{"formula": "orthorhombic ordered Ga0.5Al0.5BAs2", "sg": "Pmm2", "xc": "rev-vdW-DF2", "ΔEf [eV/atom]": 0.46}
{"formula": "rhombohedral ordered In0.25Ga0.5Al0.25As", "sg": "R3m", "case": "under uniaxial strain of -3% in the [0001] direction, other dimensions fixed", "xc": "PBE", "strain-induced change in total energy [meV per atom]": 9.133, "uniaxial stress σ (positive in tension) [GPa]": -3.872}
{"formula": "Ti2Ru4RhAl3", "sg": "P4mm", "case": "-0.75% biaxial strain in the (110) plane", "xc": "PET-OMAD-S (machine-learned potential)", "strain-induced change in total energy [meV per atom]": 1.840, "mean in-plane stress σ∥ (positive = tensile) [GPa]": -2.983}
{"formula": "SrCeO3", "sg": "P3m1", "case": "-4.5% biaxial strain in the (0001) plane", "xc": "PBE", "perpendicular strain ε⊥ along the (0001) normal [%]": 4.644}
{"formula": "trigonal K2ZnSiH8", "sg": "P3m1", "xc": "r2SCAN+D3(BJ)", "volume per atom [Å3/atom]": 17.1}
{"formula": "hexagonal NbMoS2Se2", "sg": "P-6m2", "xc": "PET-OMat-S (machine-learned potential)", "remark": "doubtful: it includes the strain energy of another functional's geometry", "ΔEf [eV/atom]": -0.85}
{"formula": "quartz-type GaAsO4", "case": "-1.6% [11-20] uniaxial strain", "xc": "PBEsol", "strain averaged over the two transverse directions [%]": 0.425}
{"formula": "VFe2NiP2", "sg": "Pmc21", "xc": "PBE", "magnetization M [μ_B/atom]": 0.00}
{"formula": "trigonal ordered Mg0.25Zn0.75O", "sg": "P3m1", "case": "-0.5% equibiaxial strain in (0001)", "xc": "PBE", "remark": "without LO-TO splitting", "maximum zone-center phonon frequency (no LO-TO splitting) [cm⁻¹]": 576}
{"formula": "trigonal TaSiC2", "sg": "P3m1", "xc": "MACE-MPA-0 (machine-learned potential)", "volume per atom [Å3/atom]": 12.3}
{"formula": "monoclinic Ga2B3N3P2", "sg": "Cm", "case": "pressurized to 5 GPa", "xc": "PBE", "electron band mass [m0]": 0.41}
{"formula": "6H-SiC", "sg": "P63mc", "case": "started as P63mc (form 2)", "lab value": "SiC (3C, F-43m): smallest direct gap 6.0 eV (298 K)", "xc": "GW (G₀W₀@PBE)", "theoretical lowest direct bandgap [eV]": 4.089}
{"formula": "monoclinic ordered Ge0.25Si0.75O2", "sg": "C2", "case": "+1% equibiaxial strain in (001)", "xc": "LAK", "reciprocal of the direction-averaged inverse hole effective mass [m0]": 2.424}
{"formula": "orthorhombic ZrP2", "sg": "Pnma", "case": "under uniaxial strain of -1.5% in the [010] direction, other dimensions fixed", "xc": "PBEsol", "avg. NN distance rNN [Å]": 2.570, "shortest center-to-vertex distance in the P coordination polyhedron [Å]": 2.351, "longest P–X distance (X = first-shell neighbor) [Å]": 2.782}
{"formula": "orthorhombic ordered InP0.4As0.6", "sg": "Imm2", "case": "+2% equibiaxial strain in (010)", "xc": "PET-MAD-S 1.6 (machine-learned potential)", "remark": "without LO-TO splitting", "maximum zone-center phonon frequency (no LO-TO splitting) [cm⁻¹]": 307}
{"formula": "hexagonal Ta2NbN3", "sg": "P-6", "case": "-1% equibiaxial strain in (10-10)", "xc": "PET-OMAD-S (machine-learned potential)", "strain-induced change in total energy [meV per atom]": 3.997, "mean in-plane stress σ∥ (positive = tensile) [GPa]": -5.695}
{"formula": "defect chalcopyrite CdGa2Te4", "xc": "HSE06@PBE", "theoretical bandgap energy [eV]": 1.67}
{"formula": "trigonal NbMoSe2Te2", "sg": "P3m1", "xc": "LDA", "N(E) within ~0.2 eV of EF [states/eV per atom]": 0.581}
{"formula": "hexagonal VSiC2", "sg": "P63mc", "xc": "PET-OMAD-S (machine-learned potential)", "volume per atom [Å3/atom]": 10.9}
{"formula": "Ni2PClBr2", "case": "2D form, uniaxial strain of +3% in the sheet plane, transverse to the shortest primitive vector, no Poisson relaxation", "xc": "MACE-MPA-0 (machine-learned potential)", "strain-induced change in total energy [meV per atom]": 1.999, "2D uniaxial stress σ (positive in tension) [N/m]": 0.752}
{"formula": "monoclinic CdZrTa2O8", "sg": "Cm", "xc": "PBEsol", "electron band mass [m0]": 1.06}
{"formula": "orthorhombic ordered Hg0.25Mg0.75S0.5Se0.5", "sg": "Cmm2", "xc": "RPBE", "theoretical bandgap energy [eV]": 1.54}
{"formula": "rhombohedral CdCO3", "sg": "R-3c", "case": "in the MgCO3 lattice", "xc": "MACE-MPA-0 (machine-learned potential)", "lowest q = 0 optical phonon frequency ν_opt (minus sign if imaginary) [cm⁻¹]": -97.52}
{"formula": "monoclinic ordered GeS0.5Se0.25Te0.25", "sg": "Pm", "case": "+2% equibiaxial strain in (001)", "xc": "GW (G₀W₀@PBE)", "theoretical bandgap energy [eV]": 1.12}
{"formula": "TaGeSi", "sg": "P3212", "xc": "MS2", "remark": "doubtful: it includes the strain energy of another functional's geometry", "ΔEf [eV/atom]": -0.33}
{"formula": "PbSe", "case": "sheet", "xc": "PBEsol", "ionization energy [eV]": 4.42}
{"formula": "monoclinic ordered Sn0.5Ge0.5Te", "sg": "C2/m", "case": "R-3m-ordered", "xc": "HSE06", "remark": "doubtful: it includes the strain energy of another functional's geometry", "E − E(C2 ordering) [meV per atom]": 10.87}
{"formula": "tetragonal LaMnAl2", "sg": "P4/mmm", "xc": "MACE-MPA-0 (machine-learned potential)", "volume per atom [Å3/atom]": 19.2}
{"formula": "rock-salt BaTe", "sg": "Fm-3m", "xc": "GW (G₀W₀@PBE)", "theoretical lowest direct bandgap [eV]": 3.039}
{"formula": "VWGe2Si2", "sg": "Amm2", "xc": "PET-OMat-S (machine-learned potential)", "remark": "without LO-TO splitting", "maximum zone-center phonon frequency (no LO-TO splitting) [cm⁻¹]": 334}
{"formula": "tetragonal ordered Sn0.25Si0.75", "sg": "P-4m2", "case": "-1.5% equibiaxial strain in (001)", "xc": "PBE", "strain-induced change in total energy [meV per atom]": 4.467, "mean in-plane stress σ∥ (positive = tensile) [GPa]": -2.024}
{"formula": "trigonal InGaBAs3", "sg": "P3m1", "xc": "PBEsol", "crystal density [g/cm3]": 5.453, "avg. NN distance rNN [Å]": 2.302, "cell length a [Å]": 3.890, "unit-cell edge length c [Å]": 9.763, "average first-shell bond length around the As site [Å]": 2.382}